Computed values

## RuSbZr in F-43m, No. 216, lead at the antimony position, 1 in 8
AM05 results
remark: doubtful: it includes the strain energy of another functional's geometry
substitutional energy: 1.65 eV

## MnCo5Zn2 in I4/mmm, (100) surface, 10.0 Å film
r2SCAN results
density of states N(E) averaged over approximately EF ± 0.2 eV: 0.631 states/eV per atom
spin polarization near EF: -44.99 %
highest spin moment of any atom: 3.831 μ_B

## Ca3LaMg4(110) surface in P4/mmm, No. 123, 5.5 Å film
PBEsol results
surface energy γ: 0.68 J m-2

## O2Si in R-3, No. 148, gallium at the silicon position, 16.7% Ga
PBEsol+SOC results
net spin magnetic moment per cell: 1 μ_B
highest spin moment of any atom: 0.339 μ_B
largest absolute orbital contribution to an atom's magnetic moment: 0.002 μ_B

## B2CaRh2(010) surface in Fddd, No. 70, 9.2 Å film
MACE-MPA-0 (machine-learned potential) results
surface energy γ: 1.61 J m-2

## Co3Si2Zr in C2/m, No. 12, neutral hydrogen in an interstitial position, 36-atom cell, from the pure elements
HSE06 results
remark: doubtful: it includes the strain energy of another functional's geometry
defect formation energy: -0.26 eV

## Cd3MgO6Zn2 in R3, No. 146
r²SCAN0 results
calculated widest band gap in the vicinity of the Fermi level: 2.801 eV
calculated HOMO-LUMO gap: 2.801 eV

## CoGe4Pt2 in C2/m, No. 12
HSE12 results
calculated VBM–CBM gap: 0.00 eV

## NbS6Se4Sn4 in P3m1, No. 156, tellurium at the selenium position (site 3 of 4), 1 in 12
rVV10 results
density of states N(E) averaged over approximately EF ± 0.4 eV: 0.260 states/eV per atom

## NiYZn3 in P21/m, No. 11
r2SCAN results
V/N: 16.7 Å³/atom

## Pb2GeBr6 in P-31m, sheet, 2 layers
LDA results
ionization potential: 6.73 eV

## AlGa3Sb4 in P-4m2, No. 115, neutral fluorine in an interstitial position, 32-atom cell
HSE06 results
remark: doubtful: a hybrid seldom loses a moment, so this one has probably kept a false state from its start
calculated widest band gap in the vicinity of the Fermi level: 0.341 eV
calculated HOMO-LUMO gap: 0.000 eV
net spin magnetic moment per cell: 0.000 μ_B
highest spin moment of any atom: 0.000 μ_B